Compound & Space group & System & Method & Result \\
\hline
MgZnO2 & R-3m & -4.5% biaxial strain in the (0001) plane, other dimensions held & MACE-MPA-0 (machine-learned potential) & energy relative to the unstrained structure 53.13 meV/atom; mean in-plane normal stress in the tension-positive convention -20.80 GPa \\
Al3PAs2 & P3m1 & ε_biax = +1.2% in the (0001) plane & GFN1-xTB (tight binding) & energy relative to the unstrained structure 2.631 meV/atom; mean in-plane normal stress in the tension-positive convention 1.596 GPa \\
Ge2BiSb3Te8 & Cm & uniaxial strain ε = +1.5% along [010] & PBEsol & energy relative to the unstrained structure 1.050 meV/atom; axial stress under uniaxial loading (tensile positive) 0.764 GPa \\
CrW3NbN5 & P3m1 & ε_biax = -0.5% in the (0001) plane & PET-OMat-S (machine-learned potential) & energy relative to the unstrained structure 0.914 meV/atom; mean in-plane normal stress in the tension-positive convention -2.886 GPa \\